{"compound": "aqueous equilibrium [In(H2O)6]³⁺ + CN⁻ ⇌ [In(CN)(H2O)6]²⁺", "system": "ligand, in any protonation state: cyanide", "method": "PBE0-D3(BJ)/SMD//B3LYP-D4 with no outer waters", "remark": "the same calculation in ωB97M-V/SMD missed its lab check; the method's mean absolute error on like measurements is 8.8 log units", "log stability constant (log₁₀ K) at 25 °C": 13.0}
{"compound": "substitution of H₂O in [HfF₂(H₂O)₆]²⁺ by F⁻ to give [HfF₃(H₂O)₅]⁺ in water", "method": "ωB97M-V/C-PCM//B3LYP-D4 with no outer waters", "remark": "the same calculation in ωB97M-V/SMD missed its lab check; a structure keeps a stray imaginary mode", "log stability constant (log₁₀ K) at 25 °C": 28.7}
{"compound": "aqueous-phase equilibrium with reactants [Cu(H₂O)₄]⁺ + C₂H₃N₃ and products [Cu(C₂H₃N₃)(H₂O)₂]⁺ + 2 H₂O", "system": "ligand, in any protonation state: 1,2,4-triazole", "method": "ωB97M-V/SMD//B3LYP-D4 with no outer waters", "remark": "this method missed its lab check; the method's mean absolute error on like measurements is 8.1 log units", "log stability constant (log₁₀ K) at 25 °C": 5.1, "standard Gibbs free energy of reaction at 25 °C [kJ/mol]": -28.9}
{"compound": "complexation equilibrium [Zn(H₂O)₆]²⁺ + NO₂⁻ ⇌ [Zn(NO₂)(H₂O)₄]⁺ + 2 H₂O in water", "system": "ligand, in any protonation state: nitrite", "method": "r2SCAN-D4/SMD//B3LYP-D4 with no outer waters", "remark": "the same calculation in ωB97M-V/SMD missed its lab check; the method's mean absolute error on like measurements is 8.8 log units", "log stability constant (log₁₀ K) at 25 °C": 5.1}
{"compound": "[Al(H₂O)₆]^3+ + NO₃^- <=> [Al(NO₃)(H₂O)₅]^2+ + H₂O (aqueous)", "system": "ligand, in any protonation state: nitrate", "method": "PBE0-D3(BJ)/SMD//B3LYP-D4 with no outer waters", "remark": "the same calculation in ωB97M-V/SMD missed its lab check; the method's mean absolute error on like measurements is 8.8 log units", "log stability constant (log₁₀ K) at 25 °C": 2.4}
{"compound": "reaction of [Co(H₂O)₆]²⁺ with C₂F₃O₂⁻ in water to give [Co(C₂F₃O₂)(H₂O)₅]⁺ and H₂O", "system": "ligand, in any protonation state: trifluoroacetate", "method": "PBE0-D3(BJ)/SMD//B3LYP-D4 with 12 explicit outer waters", "remark": "the same calculation in ωB97M-V/SMD missed its lab check; the method's mean absolute error on like measurements is 2.2 log units", "log stability constant (log₁₀ K) at 25 °C": 1.8}
{"compound": "reaction of [Mg(H₂O)₆]²⁺ with HO₂⁻ in water to give [Mg(HO₂)(H₂O)₅]⁺ and H₂O", "system": "ligand, in any protonation state: peroxide", "method": "LC-ωPBE-D3(BJ)/SMD//B3LYP-D4 with no outer waters", "remark": "the same calculation in ωB97M-V/SMD missed its lab check; the method's mean absolute error on like measurements is 8.8 log units", "log stability constant (log₁₀ K) at 25 °C": 6.8}
{"compound": "reaction of [Sc(HO₂)(H₂O)₅]²⁺ with HO₂⁻ in water to give [Sc(HO₂)₂(H₂O)₄]⁺ and H₂O", "system": "ligand, in any protonation state: peroxide", "method": "ωB97M-V/SMD//B3LYP-D4 with 12 explicit outer waters plus a DLPNO-CCSD(T) correction found without them", "remark": "the same calculation in ωB97M-V/SMD missed its lab check; the method's mean absolute error on like measurements is 2.3 log units", "log stability constant (log₁₀ K) at 25 °C": 8.1}
{"compound": "reaction [Bi(H₂O)₈]³⁺ + C₃H₃N₂⁻ ⇌ [Bi(C₃H₄N₂)(OH)(H₂O)₅]²⁺ + 2 H₂O in aqueous solution", "system": "ligand, in any protonation state: imidazole", "method": "ωB97M-V/SMD//B3LYP-D4 with 12 explicit outer waters plus a DLPNO-CCSD(T) correction found without them", "remark": "the same calculation in ωB97M-V/SMD missed its lab check; the method's mean absolute error on like measurements is 2.3 log units", "log stability constant (log₁₀ K) at 25 °C": 19.3}
{"compound": "[TiCl₃(H₂O)₃]⁺(aq) + Cl⁻(aq) ⇌ [TiCl₄(H₂O)₂](aq) + H₂O", "method": "LC-ωPBE-D3(BJ)/SMD//B3LYP-D4 with no outer waters", "remark": "the same calculation in ωB97M-V/SMD missed its lab check; the method's mean absolute error on like measurements is 8.8 log units", "log stability constant (log₁₀ K) at 25 °C": 11.3}
{"compound": "aqueous-phase reaction [Zn(H₂O)₆]²⁺ + C₂H₇NO → [Zn(C₂H₇NO)(H₂O)₄]²⁺ + 2 H₂O", "system": "ligand, in any protonation state: ethanolamine", "method": "r2SCAN-D4/SMD//B3LYP-D4 with 12 explicit outer waters", "remark": "the same calculation in ωB97M-V/SMD missed its lab check; the method's mean absolute error on like measurements is 1.9 log units", "log stability constant (log₁₀ K) at 25 °C": 4.8}
{"compound": "[Bi(H₂O)₈]³⁺(aq) + C₂H₈N₂(aq) ⇌ [Bi(C₂H₈N₂)(H₂O)₅]³⁺(aq) + 3 H₂O", "system": "ligand, in any protonation state: ethylenediamine", "method": "ωB97M-V/SMD//B3LYP-D4 with no outer waters", "remark": "this method missed its lab check; the method's mean absolute error on like measurements is 8.1 log units", "log stability constant (log₁₀ K) at 25 °C": 13.6, "standard Gibbs free energy of reaction at 25 °C [kJ/mol]": -77.5}
{"compound": "substitution of H₂O in [InF(H₂O)₅]²⁺ by F⁻ to give [InF₂(H₂O)₄]⁺ in water", "method": "r2SCAN-D4/SMD//B3LYP-D4 with 12 explicit outer waters", "remark": "the same calculation in ωB97M-V/SMD missed its lab check; the method's mean absolute error on like measurements is 1.9 log units", "log stability constant (log₁₀ K) at 25 °C": 4.3}
{"compound": "reaction [Ga(H₂O)₆]³⁺ + C₄H₂O₄²⁻ ⇌ [Ga(C₄H₂O₄)(H₂O)₄]⁺ + 2 H₂O in aqueous solution", "system": "ligand, in any protonation state: maleate", "method": "r2SCAN-D4/SMD//B3LYP-D4 with 12 explicit outer waters", "remark": "the same calculation in ωB97M-V/SMD missed its lab check; the method's mean absolute error on like measurements is 1.9 log units", "log stability constant (log₁₀ K) at 25 °C": 8.1}
{"compound": "aqueous-phase ligand substitution [Ni(H₂O)₆]²⁺ + C₂H₆O₇P₂²⁻ → [Ni(C₂H₆O₇P₂)(H₂O)₄] + 2 H₂O", "system": "ligand, in any protonation state: 1-hydroxyethane-1,1-diphosphonate", "method": "r2SCAN-D4/SMD//B3LYP-D4 with 12 explicit outer waters", "remark": "the same calculation in ωB97M-V/SMD missed its lab check; the method's mean absolute error on like measurements is 1.9 log units", "log stability constant (log₁₀ K) at 25 °C": 8.8}
{"compound": "aqueous ligand substitution [FeF₄(H₂O)₂]⁻ + F⁻ → [FeF₅(H₂O)]²⁻ + H₂O", "method": "PBE0-D3(BJ)/SMD//B3LYP-D4 with 12 explicit outer waters", "remark": "the same calculation in ωB97M-V/SMD missed its lab check; the method's mean absolute error on like measurements is 2.2 log units", "log stability constant (log₁₀ K) at 25 °C": -1.4}
{"compound": "[Ni(H₂O)₆]²⁺ + C₄H₄O₅²⁻ = [Ni(C₄H₄O₅)(H₂O)₅] + H₂O (aqueous)", "system": "ligand, in any protonation state: L-malate", "method": "PBE0-D3(BJ)/SMD//B3LYP-D4 with 12 explicit outer waters", "remark": "the same calculation in ωB97M-V/SMD missed its lab check; the method's mean absolute error on like measurements is 2.2 log units", "log stability constant (log₁₀ K) at 25 °C": 7.7}
{"compound": "C₆H₅N₃ binding to [Co(H₂O)₆]²⁺ in water (giving [Co(C₆H₅N₃)(H₂O)₅]²⁺ + H₂O)", "system": "ligand, in any protonation state: benzotriazole", "method": "PBE0-D3(BJ)/SMD//B3LYP-D4 with 12 explicit outer waters", "remark": "the same calculation in ωB97M-V/SMD missed its lab check; the method's mean absolute error on like measurements is 2.2 log units", "log stability constant (log₁₀ K) at 25 °C": 1.3}
{"compound": "the aqueous equilibrium [NbCl5(H2O)] + Cl⁻ ⇌ [NbCl6]⁻ + H2O", "method": "r2SCAN-D4/SMD//B3LYP-D4 with 12 explicit outer waters", "remark": "the same calculation in ωB97M-V/SMD missed its lab check; the method's mean absolute error on like measurements is 1.9 log units", "log stability constant (log₁₀ K) at 25 °C": -7.9}
{"compound": "aqueous ligand substitution [TiF₅(H₂O)]⁻ + F⁻ → [TiF₆]²⁻ + H₂O", "method": "DLPNO-CCSD(T)/CBS//B3LYP-D4 plus ωB97M-V/SMD solvation with no outer waters", "remark": "the same calculation in ωB97M-V/SMD missed its lab check; the method's mean absolute error on like measurements is 9.5 log units", "log stability constant (log₁₀ K) at 25 °C": 16.2}
{"compound": "displacement of H₂O from [Ru(H₂O)₆]³⁺ by C₃H₃NS to form [Ru(C₃H₃NS)(H₂O)₅]³⁺ in aqueous solution", "system": "ligand, in any protonation state: thiazole", "method": "r2SCAN-D4/SMD//B3LYP-D4 with no outer waters", "remark": "the same calculation in ωB97M-V/SMD missed its lab check; the method's mean absolute error on like measurements is 8.8 log units", "log stability constant (log₁₀ K) at 25 °C": 7.7}
{"compound": "[Ga(C₂O₄)(H₂O)₄]^+ + C₂O₄^2- = [Ga(C₂O₄)₂(H₂O)₂]^- + 2 H₂O (aqueous)", "system": "ligand, in any protonation state: oxalate", "method": "ωB97M-V/SMD//B3LYP-D4 with 12 explicit outer waters", "remark": "this method missed its lab check; the method's mean absolute error on like measurements is 1.8 log units", "log stability constant (log₁₀ K) at 25 °C": 6.3, "standard Gibbs free energy of reaction at 25 °C [kJ/mol]": -35.7}
{"compound": "displacement of H₂O from [Ir(H₂O)₆]³⁺ by NH₂OH to form [Ir(NH₂OH)(H₂O)₅]³⁺ in aqueous solution", "system": "ligand, in any protonation state: hydroxylamine", "method": "PBE0-D3(BJ)/SMD//B3LYP-D4 with 12 explicit outer waters", "remark": "the same calculation in ωB97M-V/SMD missed its lab check; the method's mean absolute error on like measurements is 2.2 log units", "log stability constant (log₁₀ K) at 25 °C": 11.9}
{"compound": "the aqueous equilibrium [Bi(NH3)(H2O)7]³⁺ + NH3 ⇌ [Bi(NH3)2(H2O)6]³⁺ + H2O", "method": "ωB97M-V/SMD//B3LYP-D4 with no outer waters", "remark": "this method missed its lab check; the method's mean absolute error on like measurements is 8.1 log units", "log stability constant (log₁₀ K) at 25 °C": 4.7, "standard Gibbs free energy of reaction at 25 °C [kJ/mol]": -26.6}
{"compound": "the aqueous equilibrium [Bi(H2O)8]³⁺ + C2H3O2⁻ ⇌ [Bi(C2H3O2)(H2O)6]²⁺ + 2 H2O", "system": "ligand, in any protonation state: acetate", "method": "PBE0-D3(BJ)/SMD//B3LYP-D4 with no outer waters", "remark": "the same calculation in ωB97M-V/SMD missed its lab check; the method's mean absolute error on like measurements is 8.8 log units", "log stability constant (log₁₀ K) at 25 °C": 12.3}
{"compound": "the aqueous equilibrium [Cu(H2O)6]²⁺ + C6H4O2²⁻ ⇌ [Cu(C6H4O2)(H2O)2] + 4 H2O", "system": "ligand, in any protonation state: catecholate", "method": "ωB97M-V/SMD//B3LYP-D4 with no outer waters", "remark": "this method missed its lab check; the method's mean absolute error on like measurements is 8.1 log units; a ligand is largely a radical, so the oxidation state is only formal", "log stability constant (log₁₀ K) at 25 °C": 29.4, "standard Gibbs free energy of reaction at 25 °C [kJ/mol]": -167.7}
{"compound": "aqueous equilibrium [CeF3(H2O)3] + F⁻ + H2O ⇌ [CeF4(H2O)4]⁻", "method": "ωB97M-V/SMD//B3LYP-D4 with 12 explicit outer waters", "remark": "this method missed its lab check; the method's mean absolute error on like measurements is 1.8 log units", "log stability constant (log₁₀ K) at 25 °C": 3.3, "standard Gibbs free energy of reaction at 25 °C [kJ/mol]": -18.8}
{"compound": "the aqueous equilibrium [Fe(H2O)6]³⁺ + CN⁻ ⇌ [Fe(CN)(H2O)5]²⁺ + H2O", "system": "ligand, in any protonation state: cyanide", "method": "ωB97M-V/C-PCM//B3LYP-D4 with no outer waters", "remark": "the same calculation in ωB97M-V/SMD missed its lab check", "log stability constant (log₁₀ K) at 25 °C": 15.3}
{"compound": "replacement of H₂O in [WF₆(H₂O)] by F⁻ to form [WF₇]⁻ in aqueous solution", "method": "ωB97M-V/C-PCM//B3LYP-D4 with no outer waters", "remark": "the same calculation in ωB97M-V/SMD missed its lab check", "log stability constant (log₁₀ K) at 25 °C": 26.0}
{"compound": "[Mn(H₂O)₆]³⁺(aq) + F⁻(aq) ⇌ [MnF(H₂O)₅]²⁺(aq) + H₂O", "method": "ωB97M-V/SMD//B3LYP-D4 with no outer waters", "remark": "this method missed its lab check; the method's mean absolute error on like measurements is 8.1 log units", "log stability constant (log₁₀ K) at 25 °C": 29.4, "standard Gibbs free energy of reaction at 25 °C [kJ/mol]": -167.9}
{"compound": "the aqueous equilibrium [MnF4(H2O)2]⁻ + F⁻ ⇌ [MnF5]²⁻ + 2 H2O", "method": "ωB97M-V/SMD//B3LYP-D4 with no outer waters", "remark": "this method missed its lab check; the method's mean absolute error on like measurements is 8.1 log units", "log stability constant (log₁₀ K) at 25 °C": 8.5, "standard Gibbs free energy of reaction at 25 °C [kJ/mol]": -48.5}
{"compound": "[Fe(H₂O)₆]^3+ + C₆H₄N₃^- <=> [Fe(C₆H₅N₃)(OH)(H₂O)₄]^2+ + H₂O (aqueous)", "system": "ligand, in any protonation state: benzotriazole", "method": "PBE0-D3(BJ)/SMD//B3LYP-D4 with no outer waters", "remark": "the same calculation in ωB97M-V/SMD missed its lab check; the method's mean absolute error on like measurements is 8.8 log units", "log stability constant (log₁₀ K) at 25 °C": 20.9}